Calculated properties

Q: What does DFT (LDA) give for K<sub>2</sub>TeBr<sub>4</sub>I<sub>2</sub> (I4/m, No. 87) (+3% biaxial strain in the (001) plane)?
A: The calculated min. direct gap is 2.103 eV.